Calculations on BClBrI in P21/m (-1% biaxial strain in the (010) plane) with PBE0 yield a calculated smallest direct gap of 5.397 eV.